an O vacancy with added NH near the interface of amorphous HfO2 on amorphous SiO2, 1.2 Å into the amorphous HfO2 from interface 1 / r²SCAN (remark: one site in one model; the passivant doesn't stay bonded at the defect; includes a wider rearrangement of the stack; an unsure charge correction; its depth differs with its charge; the same calculation in HSE06 missed its lab check) / (+6/+5) charge transition level above the a-HfO2 VBM 0.83 eV / (+5/0) charge transition level above the a-HfO2 VBM 1.21 eV
oxygen interstitial close to the amorphous HfO2/amorphous Al2O3 interface, d = 0.9 Å from interface 2 into a-Al2O3, bonding: 2 O (q = +2), 2 Al + 2 Hf (q = -2) / r²SCAN (remark: one site in one model; the glass itself may hold the carrier; the defect moves or rebonds away from this site; not converged with the cell's size; the same calculation in HSE06 missed its lab check) / (0/-2) charge transition level above the a-HfO2 VBM 0.84 eV